First-principles data

We ran VASP (PBE) on C-face 3C-SiC(111) terminated with 2/3 ML CN and 1/3 ML CH3 under −1% strain (remark: counted from the hydrogen-terminated face) and found that its added surface stress is -3.80 N/m.
When +1%-strained Si(111) with a mixed 2:1 I/H termination is calculated with DFT-PBEsol (remark: counted from the hydrogen-terminated face), the added surface stress is -0.425 N/m.
We ran DFT-PBEsol on ⅔ CN + ⅓ I on Si(111) (remark: counted from the hydrogen-terminated face) and found that its added surface stress is -0.330 N/m.
When ⅓ CN + ⅓ NC + ⅓ P on the C face of 3C-SiC(111) at −1% strain is calculated with VASP (PBE) (remark: counted from the hydrogen-terminated face), the added surface stress is -5.32 N/m.
We ran our DFT code (LDA) on diamond (111) terminated with 2/3 H and 1/3 OH under −1% strain (remark: counted from the hydrogen-terminated face) and found that its added surface stress is -0.221 N/m.
When +1%-strained Ge(111) with a mixed 2:1 Cl/N termination is calculated with DFT-PBEsol (remark: counted from the hydrogen-terminated face), the added surface stress is 3.06 N/m.
When C-face 3C-SiC(111) terminated with 2/3 H and 1/3 Cl under +2% strain is calculated with DFT-PBEsol (remark: counted from the hydrogen-terminated face), the added surface stress is 0.0679 N/m.
We ran DFT-PBEsol on Br/3C-SiC(111) (Si face, ε = −2%) (remark: counted from the hydrogen-terminated face) and found that its added surface stress is -11.1 N/m.
When F/3C-SiC(111) (Si face, ε = +2.5%) is calculated with our DFT code (LDA) (remark: counted from the hydrogen-terminated face), the added surface stress is 0.267 N/m.
We ran VASP (PBE) on Si-face 3C-SiC(111) terminated with 2/3 H and 1/3 CCH under −2% strain (remark: counted from the hydrogen-terminated face) and found that its added surface stress is -0.362 N/m.
We ran our DFT code (LDA) on ⅔ OCH3 + ⅓ F on Si(111) at +1% strain (remark: counted from the hydrogen-terminated face) and found that its added surface stress is -0.401 N/m.
We ran DFT-PBEsol on CH3/Si(111) under +0.5% strain (remark: counted from the hydrogen-terminated face) and found that its added surface stress is -0.0361 N/m.
When Si(111) with mixed H/I/OH termination (1/3 ML each) under −2.5% strain is calculated with DFT-PBEsol (remark: counted from the hydrogen-terminated face), the added surface stress is 0.00805 N/m.
We ran DFT-PBEsol on the Si-polar (111) surface of zinc-blende SiC with CN at two-thirds of the sites and iodine at the rest (remark: counted from the hydrogen-terminated face) and found that its added surface stress is -5.68 N/m.